Crystal; Case; Theory; Remark; Result
Al3Ti ALD (thermal, substrate: Al-terminated Al3Ti(110), pulse 1: TiI4, pulse 2: Al(N(CH3)2)3, pulse 3: H2); doses: 10 Pa for 2 s then 100 Pa for 10 s then 100 Pa for 10 s, with 5 s purges; a mean-field microkinetic model on r2SCAN+rVV10//rev-vdW-DF2 (worse than guessing on published processes); "this model missed its lab check; saturation is unsure, as dense layers rebuild the surface; no growth of Al3Ti, with solid TiC favoured; that may be false, as this functional puts deposition too far uphill; not yet steady"; "net Al GPC at 100 °C -0.027 atoms/nm²; net Ti GPC at 100 °C 0.025 atoms/nm²"
thermal ALD of NiAl on Al/Ni-terminated NiAl(110) from NiCp(NO), then AlCl3, then H2; doses: 10 Pa for 2 s then 100 Pa for 10 s then 100 Pa for 10 s, with 5 s purges; a mean-field microkinetic model on RPBE//rev-vdW-DF2 (worse than guessing on published processes); "this model missed its lab check; the model has no sink for the precursor's carbon, so any that stays limits growth; saturation is unsure, as dense layers rebuild the surface; no growth of NiAl, with solid Al2O3 favoured; that may be false, as this functional puts deposition too far uphill; not yet steady"; "net Al GPC at 300 °C 0.00 atoms/nm²; net Ni GPC at 300 °C 0.00 atoms/nm²; net Al GPC at 400 °C 0.016 atoms/nm²; net Ni GPC at 400 °C 0.048 atoms/nm²"
thermal-mode ALD of CoAl, step 1 Co(CH2CHCH2)(CO)3, step 2 Al(CH3)3, step 3 H2, on the CoAl(110) growth surface with both Al and Co in the terminating layer; doses: 10 Pa for 2 s then 100 Pa for 10 s then 100 Pa for 10 s, with 5 s purges; a mean-field microkinetic model on optB88-vdW//rev-vdW-DF2 (worse than guessing on published processes); "this model missed its lab check; growth from the precursor alone may be false; the model has no sink for the precursor's carbon, so any that stays limits growth; unlimited, CVD-like growth from an endless supply of gas, off the film's composition, with solid C favoured"; "net Al GPC at 300 °C 8.2 atoms/nm²; net Co GPC at 300 °C 2.7 atoms/nm²"
thermal atomic layer deposition of Al3Sc on Al/Sc-terminated Al3Sc(111) using Sc(Me-amd)3 followed by Al(CH3)2Cl and then H2; doses: 10 Pa for 2 s then 100 Pa for 10 s then 100 Pa for 10 s, with 5 s purges, Me-amd: N,N'-dimethylacetamidinate; a mean-field microkinetic model on r2SCAN+rVV10//rev-vdW-DF2 (worse than guessing on published processes); "this model missed its lab check; the precursor already loosens a ligand as it lands; the model has no sink for the precursor's carbon, so any that stays limits growth; saturation is unsure, as dense layers rebuild the surface; the cycles deposit an excess of the co-reactant's metal, with solid AlN favoured; the co-reactant alone keeps depositing its own metal"; "net Al GPC at 300 °C 2.4 atoms/nm²; net Sc GPC at 300 °C 0.00 atoms/nm²; net Al GPC at 400 °C 160 atoms/nm²; net Sc GPC at 400 °C 0.0054 atoms/nm²"
thermal ALD of RhAl on Al/Rh-terminated RhAl(110) from [RhCl(CO)2]2, then Al(CH3CH(CH2)CH3)3; doses: 10 Pa for 2 s then 100 Pa for 10 s, with 5 s purges; a mean-field microkinetic model on RPBE//rev-vdW-DF2 (worse than guessing on published processes); "this model missed its lab check; growth from the precursor alone may be false; the model has no sink for the precursor's carbon, so any that stays limits growth; unlimited, CVD-like growth from an endless supply of gas, off the film's composition"; "net Al GPC at 300 °C 0.00 atoms/nm²; net Rh GPC at 300 °C 7.8 atoms/nm²; net Al GPC at 400 °C 0.00 atoms/nm²; net Rh GPC at 400 °C 100 atoms/nm²"
Al3Ta ALD (thermal, substrate: Al-terminated Al3Ta(110), pulse 1: TaBr5, pulse 2: Al(N(CH3)2)3, pulse 3: H2); doses: 10 Pa for 2 s then 100 Pa for 10 s then 100 Pa for 10 s, with 5 s purges; a mean-field microkinetic model on RPBE//rev-vdW-DF2 (worse than guessing on published processes); "this model missed its lab check; saturation is unsure, as dense layers rebuild the surface; no growth of Al3Ta, with solid Ta2C favoured; that may be false, as this functional puts deposition too far uphill"; "net Al GPC at 100 °C 0.00 atoms/nm²; net Ta GPC at 100 °C 0.00 atoms/nm²"
thermal ALD of TiAl on Al-terminated γ-TiAl(110) from TiCpCl3, then AlI3, then H2; doses: 10 Pa for 2 s then 100 Pa for 10 s then 100 Pa for 10 s, with 5 s purges; a mean-field microkinetic model on r2SCAN+rVV10//rev-vdW-DF2 (worse than guessing on published processes); "this model missed its lab check; the model has no sink for the precursor's carbon, so any that stays limits growth; saturation is unsure, as dense layers rebuild the surface; the slab's lower magnetic state isn't used; no growth of TiAl, with solid TiC favoured; that may be false, as this functional puts deposition too far uphill"; "net Al GPC at 100 °C 0.00 atoms/nm²; net Ti GPC at 100 °C 0.00 atoms/nm²; net Al GPC at 200 °C 0.00 atoms/nm²; net Ti GPC at 200 °C 0.00 atoms/nm²"
thermal ALD of RuAl on Al-terminated RuAl(100) from Ru(tmm)(CO)3, then Al(CH3)2Cl, then H2; doses: 10 Pa for 2 s then 100 Pa for 10 s then 100 Pa for 10 s, with 5 s purges, tmm: trimethylenemethane; a mean-field microkinetic model on RPBE//rev-vdW-DF2 (worse than guessing on published processes); "this model missed its lab check; growth from the precursor alone may be false; the model has no sink for the precursor's carbon, so any that stays limits growth; no growth of RuAl, with solid C favoured; that may be false, as this functional puts deposition too far uphill"; "net Al GPC at 100 °C 0.00 atoms/nm²; net Ru GPC at 100 °C 0.00 atoms/nm²"
thermal ALD of CuAl2 on Al-terminated θ-CuAl2(001) from Cu(P(CH3)3)(acac), then Al(CH3CH(CH2)CH3)3; doses: 10 Pa for 2 s then 100 Pa for 10 s, with 5 s purges, acac: acetylacetonate; a mean-field microkinetic model on rev-vdW-DF2 (worse than guessing on published processes); "this model missed its lab check; the precursor already loosens a ligand as it lands; the model has no sink for the precursor's carbon, so any that stays limits growth; saturation is unsure, as dense layers rebuild the surface; no growth of CuAl2, with solid C favoured; that may be false, as this functional puts deposition too far uphill; the co-reactant alone keeps depositing its own metal"; "net Al GPC at 200 °C 0.00 atoms/nm²; net Cu GPC at 200 °C 0.00 atoms/nm²"
thermal-mode ALD of IrAl, step 1 IrCl(CO)3, step 2 Al(CH3)2Cl, step 3 H2, on the IrAl(110) growth surface with both Al and Ir in the terminating layer; doses: 10 Pa for 2 s then 100 Pa for 10 s then 100 Pa for 10 s, with 5 s purges; a mean-field microkinetic model on rev-vdW-DF2 (worse than guessing on published processes); "this model missed its lab check; growth from the precursor alone may be false; the model has no sink for the precursor's carbon, so any that stays limits growth; saturation is unsure, as dense layers rebuild the surface; self-limited growth, with solid Al2O3 favoured"; "net Al GPC at 100 °C 0.31 atoms/nm²; net Ir GPC at 100 °C 0.31 atoms/nm²"